Simulation summary

tetragonal indium bismuth arsenide In$_{2}$BiAs (#122)
functional: r2SCAN+rVV10
centroid of the occupied Bi 6p PDOS (E$_{F}$ = 0): -2.34 eV
4s-projected electron count per As site in the occupied bands: 1.5
centroid of the occupied As 4s PDOS (E$_{F}$ = 0): -11.04 eV
4p-projected electron count per As site in the occupied bands: 3.7
centroid of the occupied As 4p PDOS (E$_{F}$ = 0): -3.04 eV